DFT results

crystal, case, method, remark, result
Si(100)-(2×1) with the dangling bond of every dimer atom saturated by one H, "C atom (in C10H24MoN3; bonded to 3 H and C; one of 6 alike) of the adsorbed product of the step Si-H* + Mo(NtBu)2(NMe2)2 → Si-Mo(NtBu)2(NMe2)* + HNMe2, areal coverage of 0.85 per square nanometer", PBEsol ΔSCF on r2SCAN+rVV10 geometries, "its lab check passed, but had no case like this; the product may have lower forms", "core-level C 1s binding energy (from the vacuum level of the adsorbate-free surface, calibrated to one measured line) 289.57 eV"
gaseous ethylmethylamine (HNEtMe), "C atom (bonded to 3 H and C), isolated molecule", HSE06 ΔSCF on r2SCAN+rVV10 geometries, -, "core-level C 1s binding energy (from the vacuum level, calibrated to one measured line) 290.60 eV; core-level C 1s binding-energy shift (relative to C bonded to 4 H in gaseous CH4) -0.24 eV"
hydroxylated m-HfO₂(1̄11) with terminal and bridging OH coverages of 2.3 and 2.3 nm⁻², "C atom (in C6H6N; bonded to N and 2 C) of the adsorbed product of the step OH* + aniline → NHPh* + H2O, areal coverage of 0.76 per square nanometer", HSE06 ΔSCF on r2SCAN+rVV10 geometries, "its lab check passed, but had no case like this; the product may have lower forms", "core-level C 1s binding energy (from the vacuum level of the adsorbate-free surface, calibrated to one measured line) 290.54 eV"
pristine Ru(0001), "C atom (in C6H13S; bonded to 2 H and 2 C; one of 4 alike) of reacted HexSH (split into C6H13S (on Ru) and H (on Ru)), areal coverage of 0.99 per square nanometer", r2SCAN ΔSCF on r2SCAN+rVV10 geometries, "its lab check passed, but had no case like this; other products may be lower", "core-level C 1s binding energy (from the Fermi level, calibrated to one measured line) 284.32 eV"
amorphous Al2O3 with 7.2 OH per nm², "C atom (bonded to N and 3 C) of intact adsorbed tBuNH2, coverage 0.90 per nm²", PBEsol ΔSCF on r2SCAN+rVV10 geometries, "one small patch, and a learned potential made the glass; the surface is metastable, as it has a lower form", "core-level C 1s binding energy (from the vacuum level of the adsorbate-free surface, calibrated to one measured line) 292.07 eV"
α-cristobalite SiO2(101) with 4.9 single silanols per nm², "C atom (in C8H8O2Ru; bonded to 2 H and 2 C; one of 2 alike) of the adsorbed product of the step Ru(chd)(CO)3 → Ru(chd)(CO)2* + CO (chd = 1,3-cyclohexadiene), coverage 0.61 per nm²", PBEsol ΔSCF on r2SCAN+rVV10 geometries, "its lab check passed, but had no case like this; the product may have lower forms", "core-level C 1s binding energy (from the vacuum level of the adsorbate-free surface, calibrated to one measured line) 290.08 eV"
β-Si₃N₄(0001) surface with 6.0 NH₂ and 6.0 NH groups per nm², "C atom (in C3H9Si; bonded to 3 H and Si; one of 3 alike) of the adsorbed product of the step N-H* + SiMe3Cl → N-SiMe3* + HCl, areal coverage of 0.67 per square nanometer", r2SCAN ΔSCF on r2SCAN+rVV10 geometries, "its lab check passed, but had no case like this; the product may have lower forms", "core-level C 1s binding energy (from the vacuum level of the adsorbate-free surface, calibrated to one measured line) 288.44 eV"
pristine Rh(111), "C atom (in C6H18N3Si; bonded to 3 H and N; C-N 1.45 Å) of reacted SiH(NMe2)3 (split into C6H18N3Si (on Rh) and H (on Rh)), areal coverage of 1.01 per square nanometer", RPBE ΔSCF on r2SCAN+rVV10 geometries, "its lab check passed, but had no case like this; other products may be lower; the hole is probably overscreened in this small cell", "core-level C 1s binding energy (from the Fermi level, calibrated to one measured line) 285.44 eV"
pristine Mo(110), "C atom (bonded to H and 2 C, and to Mo of the surface; C-C 1.43 to 1.45 Å, C-surface Mo 2.53 Å) of intact adsorbed pyridine, areal coverage of 0.89 per square nanometer", r2SCAN ΔSCF on r2SCAN+rVV10 geometries, "its lab check passed, but had no case like this", "core-level C 1s binding energy (from the Fermi level, calibrated to one measured line) 284.55 eV"
bare Cu(111), "C atom (bonded to 3 H and Al; one of 2 alike) of intact adsorbed AlMe2Cl, coverage 1.14 per nm²", PBEsol ΔSCF on r2SCAN+rVV10 geometries, "its lab check passed, but had no case like this", "core-level C 1s binding energy (from the Fermi level, calibrated to one measured line) 282.85 eV"